Simulation summary

According to rev-vdW-DF2, atomic H on PtSi(011), Si termination, axis convention b < a < c, precovered by 11.4 F per nm² (1.58 nm² cell) (remark: the surface itself rearranges; the layer rearranges into a lower form than its reference; an adsorbed state may be short-lived; the layer has a lower arrangement that the search missed; the search may have missed a lower arrangement of the layer; may include a further rebuilding of the surface; the layer is metastable) has a total net Bader charge summed over the adsorbate atoms of -0.05 e, a ΔWF on adsorption of -0.04 eV and a highest unscaled harmonic adsorbate frequency ω_max of 1943 cm⁻¹. According to PBEsol on HSE06 geometries, a defect pair of Si incorporated on the Hf sublattice and Si incorporated on the Hf sublattice in baddeleyite-type HfO2 (charge +1, spin 1/2, about C1 symmetry, nucleus: Si with 5 O at 1.70 to 1.89 Å, part of the defect, 1.75 Å from the atom with the most spin) has an integrated spin magnetization in the atom's Voronoi volume of -0.004 electrons. At the RPBE ΔSCF on r2SCAN+rVV10 geometries level, an N atom (in C3H8N; bonded to 2 C, and to Ti of the surface) of the adsorbed product of the step Zr(NEtMe)4 → Zr(NEtMe)3* + NEtMe* on bare TiN(100) (coverage 0.86 per nm²) (remark: not checked against measurements; the product may have lower forms; the hole is probably overscreened in this small cell) shows a core-level N 1s binding-energy shift (relative to N bonded to 2 C and Zr in gaseous Zr(NEtMe)4, after adding the adsorbate-free surface's work function) of -2.10 eV. According to r²SCAN, GaP (F-43m) with Cd replacing 3.12% of the Ga atoms (7.7×10²⁰ cm⁻³) (periodic array of neutral dopants, at the undoped r2SCAN lattice, no spin-orbit coupling) (remark: the same calculation in HSE06 missed its lab check) has a calculated bandgap shift upon doping, measured between the host-like band edges of -0.065 eV. According to r2SCAN-D4/SMD//B3LYP-D4 with no outer waters, the formation of the neutral aqueous complex [CoBr2(H2O)4] from [CoBr(H2O)5]⁺ and Br⁻ with release of H2O (remark: the same calculation in ωB97M-V/SMD missed its lab check; the method's mean absolute error on like measurements is 10.1 log units) has a binding constant expressed as log10 K at 25 °C of 4.8. According to DD-r2SCAN, a defect pair of Mg incorporated on the B sublattice and Si incorporated on the B sublattice in c-BN (in its lowest form at each charge) (remark: not checked against measurements) has an Ω_rel at q = 0 of 16.4 Å³, a lowest (most negative or least positive) strain derivative of the formation energy among defect orientations, (001) biaxial tension, q = 0 of -672 meV/%, an upper bound over defect orientations of the formation energy change per unit tensile biaxial strain in the (001) plane, defect charge 0 of -637 meV/%, a strain derivative of the defect formation energy for uniaxial stress along [110] (tensile strain positive), charge state 0, minimum over defect orientations of -359 meV/% and a rate of change of the formation energy with uniaxial-stress tensile strain along [110], q = 0, highest value over orientations of -307 meV/%. According to optB88-vdW//rev-vdW-DF2, the reaction TaH2(NH3)Cp2* → TaH(NH3)Cp2* + H* on N-terminated ε-TaN(10-11) (remark: the same calculation in rev-vdW-DF2 missed its lab check; an adsorbate's ring lies on the surface, and has nearly left its metal) has an ETS − EIS, with the adsorbed reactant as initial state of 0.51 eV. At the r²SCAN level, an In atom (with a share of the trapped electrons; neighbours O at 2.13, 2.16 and 2.22 Å; nearest metal In at 3.09 Å; 1.66 Å from the defect) at an O vacancy (charge 0; the missing O was bonded to 2 In and 2 Zn; nearest metals In at 1.7 Å, In at 2.0 Å, Zn at 2.1 Å, Zn at 2.5 Å and In at 3.6 Å) in amorphous ternary oxide containing indium and zinc in a mole ratio of 1 to 1 (remark: a learned potential made the glass) shows a change in s-orbital occupation in the atomic sphere relative to the same atom in the defect-free structure of 0.15. According to ωB97M-V/C-PCM//B3LYP-D4, aqueous-phase HF attack cleaving the Ti–N linkage of the Ti(OH)3-NHTi(OH)3 cluster representing an oxidized titanium nitride surface (3 further explicit waters, etchant at 1 mol/L, a path on which the metal first binds the new group) (remark: this method missed its lab check; no saddle was found, so a constrained structure stands in for it; includes the metal's uptake of water; the metal may hold too few waters; forms with a further bridge, which can be much lower, were left out) has a Gibbs free energy of TS2 (Ti–N bond cleavage) relative to the separated reactants at 25 °C of -57.7 kJ/mol. According to r2SCAN+rVV10, the band of the Si-O stretch of OH bonded to Hf and Si (one mode per cell) at the reacting site after the step Hf-O-H* + SiCl4 → Hf-O-SiCl3* + HCl (earlier: HfCl4 binds at O-H and loses Cl as HCl, then H2O replaces the grafted group's Cl with OH, releasing HCl (three times)) on (101) surface of α-cristobalite SiO2 with 4.9 Q³ silanols/nm² (1.6 nm² cell) (remark: not checked against measurements; the product may have lower forms) has an infrared intensity per cell for polarization perpendicular to the surface of 52 km/mol. According to r2SCAN+rVV10, the etch step CH2F2(g) → CH2F (on 1 O and 1 Sn) + F (on 1 Sn) (CH2F2 breaking its C-F bond) on pristine (110) facet of rutile-phase SnO2 (1.29 nm² cell) (remark: sensitive to the slab's thickness) has an outward dipole moment of the cell with the products adsorbed, relative to the unreacted surface of 0.21 e Å. According to r2SCAN+rVV10, Cl adsorbed on clean Ru(10-10), coverage 8.7 nm⁻² (0.92 nm² cell) (remark: r2SCAN+rVV10's magnetism here may be an artefact) has an avg. Bader partial charge prior to modification, surface Ru binding 1 added Cl of -0.03 e, a mean Bader charge of surface Ru bonded to 1 added Cl, after modification of 0.14 e, an initial mean bond distance to back-bonded Ru neighbours, intact bonds, for surface Ru that takes up 1 added Cl of 2.642 Å and a mean Ru–Ru back-bond length after modification, intact back bonds of surface Ru bonded to 1 added Cl of 2.643 Å. According to r2SCAN+rVV10//rev-vdW-DF2, the reaction NiCp(NO)* → Ni(Cp)* + NO* on Ni/Si-terminated NiSi(111) precovered with 7.8 Ni per nm² (1.16 nm² cell) (remark: the same calculation in rev-vdW-DF2 missed its lab check on clean surfaces' barriers) has an ETS − EIS, with the adsorbed reactant as initial state of 0.55 eV and a transition-state energy referenced to the vapour-phase reactant of -3.28 eV. According to PBE0-D3(BJ)//ωB97X-D3(BJ), an intermediate of the gas-phase ligand exchange Co(Me-amd)2 + Zn(C2H5)2 → Co(Me-amd)(C2H5) + Zn(Me-amd)(C2H5) (quartet, with both the old and the new bonds; Me-amd: N,N'-dimethylacetamidinate) (remark: not checked against measurements) has a ΔH(298 K) relative to separated reactants of -72.9 kJ/mol. At the LAK ΔSCF on r2SCAN geometries level, the nearest metal to an H on metal at an O vacancy holding one H (charge +1) in amorphous 2:1:2 indium-gallium-zinc oxide (remark: not checked against measurements; a learned potential made the glass; without the cell's charged background, about 0.2 eV higher per unit of positive charge; some sites include a lasting rearrangement of the glass) shows a Ga 2p ⟨ΔEb⟩ over 9 Ga sites (zero at the mean Ga binding energy of the film without defects) of 0.34 eV, a lowest Ga 2p binding energy shift among 9 Ga sites with respect to the Ga average in the defect-free film of 0.11 eV, a Ga 2p core-level binding energy shift relative to the Ga average in the defect-free film (maximum over 9 sites where the atom is Ga) of 0.51 eV, an In 3d ⟨ΔEb⟩ over 4 In sites (zero at the mean In binding energy of the film without defects) of 0.08 eV, a lowest In 3d binding energy shift among 4 In sites with respect to the In average in the defect-free film of -0.14 eV and an In 3d core-level binding energy shift relative to the In average in the defect-free film (maximum over 4 sites where the atom is In) of 0.31 eV. At the r²SCAN level, Sn incorporated on the Ta sublattice in ferroelectric SrBi2Ta2O9 (remark: this charge state isn't settled) shows a dNN(Sn–O) at q = 0 of 2.02 Å and a distance of the Sn atom from the lattice site, charge 0 of 0.05 Å.